Calculated properties

Formula & Space group & Theory & Result & lab value \\
\hline
Cu3BrI2 & Imm2 & DFT (PBEsol) & density 5.865 g/cm³; mean distance to the nearest neighbour 2.487 Å; lattice constant a 4.136 Å; lattice constant b 12.38 Å; lattice constant c 5.797 Å; mean distance from the Cu site to its 4 nearest neighbours 2.525 Å & - \\
CaTlSn4 & Immm & DFT (r2SCAN) & density 7.188 g/cm³; mean distance to the nearest neighbour 3.168 Å; lattice constant a 5.432 Å; lattice constant b 6.539 Å; lattice constant c 9.357 Å; mean distance from the Tl site to its 10 nearest neighbours 3.461 Å & - \\
Y6CSb2S3 & C2/m & DFT (r2SCAN) & density 5.059 g/cm³; mean distance to the nearest neighbour 2.695 Å; lattice constant a 18.29 Å; lattice constant b 3.984 Å; lattice constant c 8.112 Å; β of the conventional cell 100.4 ° & - \\
AlNi₆Co₅ & Immm & DFT (PBEsol) & density 8.816 g/cm³; mean distance to the nearest neighbour 2.421 Å; lattice constant a 3.456 Å; lattice constant b 7.061 Å; lattice constant c 10.40 Å; mean distance from the Co site to its 12 nearest neighbours 2.459 Å & - \\
Al₂Co₈MoTa & P3m1 & DFT (PBEsol) & density 9.515 g/cm³; mean distance to the nearest neighbour 2.407 Å; lattice constant a 4.640 Å; lattice constant c 7.509 Å; mean distance from the Ta site to its 16 nearest neighbours 2.760 Å & - \\
W₂La₂C₃ & C2/m & DFT (r2SCAN) & density 9.233 g/cm³; mean distance to the nearest neighbour 2.224 Å; lattice constant a 11.63 Å; lattice constant b 4.119 Å; lattice constant c 5.611 Å; β of the conventional cell 114.2 ° & - \\
Au5Sn & P2/m & DFT (PBEsol) & density 17.05 g/cm³; mean distance to the nearest neighbour 2.880 Å; lattice constant a 4.221 Å; lattice constant b 4.186 Å; lattice constant c 6.405 Å; β of the conventional cell 108.3 ° & Au5Sn (ζ', R32): density = 16300 kg/m³ \\
Au5Zn4Sn & P4/mmm & DFT (r2SCAN) & density 13.41 g/cm³; mean distance to the nearest neighbour 2.760 Å; lattice constant a 3.187 Å; lattice constant c 16.64 Å; mean distance from the Sn site to its 14 nearest neighbours 3.236 Å & - \\
Ir₆TiHf & Fm3̄m & DFT (r2SCAN) & density 19.28 g/cm³; mean distance to the nearest neighbour 2.759 Å; lattice constant a 7.804 Å; mean distance from the Ti site to its 12 nearest neighbours 2.759 Å & - \\
FeBaSeO₆ & P312 & DFT (r2SCAN) & density 5.033 g/cm³; mean distance to the nearest neighbour 1.914 Å; lattice constant a 4.923 Å; lattice constant c 5.788 Å; mean distance from the Se site to its 6 nearest neighbours 1.812 Å & - \\
AsS₂ & R3̄m & r2SCAN+D3(BJ) & density 3.816 g/cm³; mean distance to the nearest neighbour 2.456 Å; lattice constant a 3.434 Å; lattice constant c 35.54 Å; mean distance from the S site to its 3 nearest neighbours 2.456 Å & - \\
InYb & Pm3̄m & DFT (r2SCAN) & density 8.913 g/cm³ & - \\